We ran DFT (LDA) on CdI2-type SiS2 (remark: doubtful: it includes the strain energy of another functional's geometry) and found that its structural energy difference relative to the Ibam form is -17.41 meV/atom.